Within rev-vdW-DF2, dissociation of adsorbed SiH$_{2}$Cl$_{2}$ into SiH$_{2}$Cl* and Cl* on Si-terminated NbSi$_{2}$(10-12) (remark: not checked against measurements) is found to have a reaction energy (each species adsorbed separately) of -0.71 eV.

Within rev-vdW-DF2, the reaction chain-C6* → CCCCC* + C* on Al-terminated γ-TiAl(110) (chain-C6: a chain of bare carbon atoms) (remark: not checked against measurements) is found to have a reaction energy (each species adsorbed separately) of -0.26 eV.

SiH$_{2}$Cl$_{2}$(ads) → SiHCl$_{2}$(ads) + H(ads) on the Mo(321) surface was studied in optB88-vdW//rev-vdW-DF2 (remark: not checked against measurements), where its reaction energy (each species adsorbed separately) equals -2.59 eV.

the decomposition of chemisorbed or physisorbed CH$_{3}$CH$_{2}$CH$_{2}$CH$_{3}$ to surface-bound CH$_{3}$CH$_{2}$CH$_{2}$CH$_{2}$ and H on Co/Si-terminated CoSi(100) was studied in RPBE//rev-vdW-DF2 (remark: not checked against measurements), where its reaction energy (each species adsorbed separately) equals 0.43 eV.

The reaction [C4H12NSi]H* + Hf(NMe2)4 → [C4H12NSi]Hf(NMe2)3* + HNMe2 (Hf(NMe2)4 = tetrakis(dimethylamido)hafnium) at a full inhibitor layer of bis(dimethylamino)dimethylsilane (bound by SiMe2(NMe2)2 + 2 H* → SiC4H13N* + C2H7N; 2.0 per nm²) on amorphous WO$_{3}$ surface bearing 4.1 OH groups per square nanometer, a model of the native oxide on W metal (1.46 nm² cell) was studied in rev-vdW-DF2//r²SCAN+rVV10 (remark: not checked against measurements; one patch of a glass that a learned potential made; other bonds change too; the reference layer relaxed to a lower form), where its reaction energy (from the separated reactants to the adsorbed products) equals -1.10 eV and its reaction energy (from the separated reactants to the separated products) equals -0.16 eV.

Within HSE06-D3(BJ)//r²SCAN+rVV10, the etch step (*N)2(*NH)SiF + CHF3(g) → (*N)2SiF2 + *NH(CHF2) (CHF3 breaking the Si-N back bond (to *NH)) on β-Si3N4(0001) with 6.0 NH2 and 6.0 NH per nm² (1.50 nm² cell) (remark: not checked against measurements; other bonds change too) is found to have a reaction energy (from the separated reactants to the product, at the best site found) of 2.29 eV.

Within optB88-vdW//rev-vdW-DF2, Al(N(CH$_{3}$)$_{2}$)Br* → AlBr* + N(CH$_{3}$)$_{2}$* on the Al-terminated Al$_{3}$Ta(110) surface (remark: this method puts whole depositions too far uphill; the surface itself rearranges) is found to have a reaction energy (each species adsorbed separately) of 0.63 eV.

Within r²SCAN+rVV10//rev-vdW-DF2, the CH$_{2}$CHC* → CHCHC* + H* step on ruthenium/silicon-terminated CsCl-type RuSi(110) (remark: not checked against measurements) is found to have a reaction energy (each species adsorbed separately) of 0.37 eV.